Calculated properties

At the HSE06 on r²SCAN geometries level, a Zn atom (bonded to 4 O; 3.46 Å from the defect) at an O vacancy holding one H (charge -1; as H on metal; the missing O was bonded to 2 In, 1 Ga and 1 Zn; nearest metals In at 2.1 Å, Ga at 2.1 Å, Zn at 2.2 Å, In at 2.3 Å and Zn at 3.3 Å) in InGaZnO4 with an amorphous structure (remark: such values missed their lab check; a learned potential made the glass; it may ionize in a larger cell; metals trap two of the electrons, and in HSE06 such forms are almost never as stable as charge +1) shows a quadrupole coupling C_Q of ⁶⁷Zn of 20.3 MHz.